Compound, Symmetry, Case, Method, Result
TiSi2, Fddd, "Co on Ti's site at the stacking fault on (001), with a shift of 1/4[110], axes b < a < c", r²SCAN, magnetic moment of the cobalt atom on the lattice site closest to the fault 0.32 Bohr magnetons; magnetic moment of Co far from the fault 0.47 Bohr magnetons
Ti3SiC2, P63/mmc, "Co migration by the vacancy mechanism, on Si's site, paired with a vacancy of Si", PBEsol on r2SCAN geometries, magnetic moment of Co at the transition state 0.0 Bohr magnetons
dimolybdenum carbide, Pbcn, Co-on-Mo substitution, PBEsol on r2SCAN geometries, magnetic moment on the Co atom 0.0 Bohr magnetons
RuTi, Pm-3m, "Co diffusion via vacancies, Ru-site substitutional–vacancy pair, vacancy also on the Ru site", RPBE on r2SCAN geometries, magnetic moment of the cobalt atom in the minimum-energy configuration 0.0 Bohr magnetons
Ta2AlC, P63/mmc, interstitial Co, r²SCAN, magnetic moment on the Co atom 0.0 Bohr magnetons; Ω_rel 7.0 Å^3; d_min(Co-Al) 2.17 Å; d_min(Co-Ta) 2.80 Å
nickel monoaluminide, Pm-3m, "Co diffusion via vacancies, Ni-site substitutional–vacancy pair, vacancy also on the Ni site", PBEsol on r2SCAN geometries, magnetic moment of Co at the transition state 0.0 Bohr magnetons
Ti2AlN, P63/mmc, "Co diffusion via vacancies, Al-site substitutional–vacancy pair, vacancy also on the Al site", PBEsol on r2SCAN geometries, magnetic moment of the cobalt atom in the minimum-energy configuration 0.72 Bohr magnetons
titanium trialuminide, I4/mmm, "Co diffusion via vacancies, Al-site substitutional–vacancy pair, vacancy also on the Al site", RPBE on r2SCAN geometries, magnetic moment of the cobalt atom in the minimum-energy configuration 0.97 Bohr magnetons
niobium, Im-3m, "Co diffusion via vacancies, Nb-site substitutional–vacancy pair, vacancy also on the Nb site", optB86b-vdW on r2SCAN geometries, magnetic moment of the cobalt atom in the minimum-energy configuration 0.0 Bohr magnetons
titanium, P63/mmc, "Co diffusion via vacancies, Ti-site substitutional–vacancy pair, vacancy also on the Ti site", RPBE on r2SCAN geometries, magnetic moment of Co at the transition state 1.03 Bohr magnetons